Calculated properties

compound & symmetry & method & remark & result \\
\hline
TlCr$_4$VS$_8$ & Cm & r2SCAN & - & formation energy -1.04 eV per atom \\
RbEuS$_2$ & R$\bar{3}$m & r²SCAN+rVV10 & the magnetic order is undecided & magnetic moment 1.50 μB per atom \\